At the r2SCAN+rVV10 level, rhombohedral As8Te9 in R-3m shows a plasma energy of 0.63 eV, a root-mean-square Fermi velocity of 3.60 ×10⁵ m/s, a figure of merit ρ0λ of 483 ×10⁻¹⁶ Ω m², an ωp,min of 0.40 eV, a maximum plasma frequency of 0.71 eV and a resistivity × MFP along the best axis of 384 ×10⁻¹⁶ Ω m².

According to hybrid DFT (HSE06), Ba3MgIr2O9 in P63/mmc has a calculated band gap Eg of 1.0 eV.

According to DFT (r2SCAN), orthorhombic InSbP4O14 in Pna2_1 has a Sb quadrupolar coupling constant CQ (absolute value) of 45.5 MHz and a highest nuclear quadrupole resonance frequency of antimony of 13.4 MHz.

At the DFT (r2SCAN) level, tetragonal Co2ScP2 in I4/mmm shows a Vzz at the Sc nucleus of -1.21 ×10²¹ V/m², an EFG asymmetry parameter η at the Sc site of 0.00, a Sc quadrupolar coupling constant CQ (absolute value) of 6.46 MHz, a highest nuclear quadrupole resonance frequency of scandium of 1.38 MHz, a Vzz at the Co nucleus of -1.44 ×10²¹ V/m² and an EFG asymmetry parameter η at the Co site of 0.40.

According to DFT (r2SCAN), LiCa3OsO6 in R-3c has a shear modulus of elasticity of 62.0 GPa, an E-modulus of 157 GPa, a Poisson's ratio of 0.27, a crystal density of 5.17 g/cc, a bulk modulus B of 112 GPa and an elastic anisotropy index Aᵁ of 0.15.

According to DFT (r2SCAN), orthorhombic Ir5Zr3 in Cmmm has a Zr–Ir nearest-neighbor distance of 2.71 angstrom.

According to DFT (r2SCAN), tetragonal CuIrRh in P4/nmm has an E_f of 0.0 eV atom⁻¹.

At the r2SCAN+rVV10 level, Na3AuTe2 in R-3c shows a me* of 0.31 mₑ.

According to DFT (r2SCAN), orthorhombic PtEuSb in Pnma has a Pt–Sb nearest-neighbor distance of 2.71 angstrom and a Eu–Pt nearest-neighbor distance of 3.17 angstrom.

At the DFT (r2SCAN) level, tetragonal CoFe4Ti5 in P4/mmm shows an imaginary part of the interband dielectric function at 0.5 eV of 39, an imaginary part of the interband dielectric function at 0.75 eV of 27, an imaginary part of the interband dielectric function at 1 eV of 20, an imaginary part of the interband dielectric function at 1.25 eV of 21, an imaginary part of the interband dielectric function at 1.5 eV of 24 and an imaginary part of the interband dielectric function at 2 eV of 29.

According to r2SCAN+rVV10, monoclinic GdKGeS4 in P2_1 has an effective mass of holes in the b direction of 0.32 mₑ, a hole effective mass at 6° from the a axis of 3.9 mₑ and a hole eff. mass (6° from ab-plane normal) of 16 mₑ.

According to DFT (r2SCAN), tetragonal In4TaTi5 in P4/mmm has a DOS at the Fermi level (SOC included) of 0.61 per eV per atom.

According to DFT (r2SCAN), cubic Pt4SrSi12 in Im-3 has an electron occupation of the 5d subshell per platinum atom of 8.9, a centroid of the occupied Pt 5d PDOS (EF = 0) of -4.22 eV, an electron occupation of the 3p subshell per silicon atom of 2.7 and a centroid of the occupied Si 3p PDOS (EF = 0) of -3.40 eV.

At the r2SCAN+rVV10 level, Sr2SbH in P4/nmm shows an E_f of -1.1 eV atom⁻¹.

At the DFT (r2SCAN) level, hexagonal GaAuBa in P-6m2 shows a relative change in magnetic moment per unit volumetric strain, (dM/M)/(dV/V) of 1.75 and a bulk modulus B of 45.5 GPa.

At the DFT (r2SCAN) level, tetragonal RuSrSi in P4/nmm shows a density of states at the Fermi energy of 0.28 per eV per atom.

At the DFT (r2SCAN) level, hexagonal Gd2OSeF2 in P6_3/m shows an E_f of -3.7 eV atom⁻¹.

At the DFT (r2SCAN) level, orthorhombic NpCrIn2O8 in Cmmm shows a me* of 26.00 mₑ.

At the r2SCAN+rVV10 level, orthorhombic ZnBaGeSe4 in Ama2 shows an E_f of -1.1 eV atom⁻¹.

According to DFT (r2SCAN), HfAs2 in I4/mcm has an average atomic basin volume of hafnium from Bader analysis of 13.7 Å^3 and an average atomic basin volume of arsenic from Bader analysis of 22.2 Å^3.

At the DFT (r2SCAN) level, Hf2Pt9Ge in P4/mmm shows a density of states at the Fermi energy of 0.23 per eV per atom.

At the DFT (r2SCAN) level, BaY2F8 in I-42m shows a cell volume per atom of 18 Å³ per atom.

At the DFT (r2SCAN) level, LuRh3B in Pm-3m shows a Rh–B nearest-neighbor distance of 2.07 angstrom and a Lu–Rh nearest-neighbor distance of 2.93 angstrom.

At the r2SCAN with spin–orbit coupling level, monoclinic ZnRb2Br4 in P2_1/c shows a valence-band spin-splitting energy of 0.00 meV, a spin-splitting coefficient αVB of 0.00 eV Å, a spin-orbit-induced spin splitting in the conduction band of 0.00 meV and a conduction-band spin-splitting constant α of 0.00 eV Å.